Computed values

r2SCAN on HSE06 geometries predicts that the point defect W_{Al} in AlN (aluminum nitride) (charge 0, spin 3/2, about Cs symmetry, nucleus: Al with 4 N at 1.87 to 1.90 Å, 3.18 Å from the atom with the most spin, mean of 2 alike) (remark: the ground state is unsure; the isotropic part lacks core polarization) has a ²⁷Al isotropic hyperfine coupling constant of 13.5 MHz and a ²⁷Al anisotropic hyperfine constant b (A∥ = a + 2b) of 0.92 MHz.
PBEsol on HSE06 geometries predicts that Bi incorporated on the Al sublattice in α-alumina [R$\bar{3}$c, No. 167] (charge -1, spin 1/2, about C3 symmetry, nucleus: Al with 6 O at 1.88 to 1.99 Å, 3.2 Å from the atom with the most spin) (remark: the isotropic part lacks core polarization) has a ²⁷Al isotropic hyperfine coupling constant of 13.0 MHz and a ²⁷Al anisotropic hyperfine constant b (A∥ = a + 2b) of 2.38 MHz.